Calculated properties

orthorhombic Mo6NbTa5 [Immm, No. 71], neutral B interstitial (B_i), 24-atom supercell by rev-vdW-DF2 → electronic DOS in a window of about ±0.4 eV centered on the Fermi energy 0.648 states/eV per atom
Ca3Sn2O7 [Cmc21] by DFT (r2SCAN) → formation energy per atom -2.64 eV per atom
rhombohedral C4Hf2TaV [R-3m, No. 166], Nb dopant on a Hf site (Nb_Hf), 1 out of 8 by DFT-PBEsol → electronic DOS in a window of about ±0.4 eV centered on the Fermi energy 0.340 states/eV per atom
TiSi5C6 [R3], neutral C-on-Si antisite (site 1 of 3), 48-atom cell, from the pure elements by SG4 (remark: doubtful: it includes the strain energy of another functional's geometry) → defect formation enthalpy ΔHf 4.12 eV
Zr5Ti2N7 [I4/mmm] by HSEsol → stiffness matrix element C33 601.0 GPa, stiffness matrix element C44 145.9 GPa, ν (Hill average) 0.240
monoclinic Ag3NiPd2Sn2 [Pm, No. 6], Au dopant on a Pd site (Au_Pd) (site 2 of 2), 1 out of 8 by HSE03 → electronic DOS in a window of about ±0.4 eV centered on the Fermi energy 0.355 states/eV per atom
trigonal HgMg2S8Zn5 [P3m1, No. 156], neutral Zn vacancy (V_Zn) (site 3 of 5), 64-site supercell, all Δμ = 0 relative to the elemental phases by DFT (LDA) (remark: doubtful: it includes the strain energy of another functional's geometry) → defect formation enthalpy ΔHf 4.28 eV
tetragonal BFe2SiY [I4mm, No. 107], neutral B vacancy (V_B), 25-atom supercell by r2SCAN+rVV10 → electronic DOS in a window of about ±0.4 eV centered on the Fermi energy 0.548 states/eV per atom, spin polarization near the Fermi level -2.21 %, total spin moment ms of the cell 21.84 μ_B, maximum spin magnetic moment on a single atom 2.458 μ_B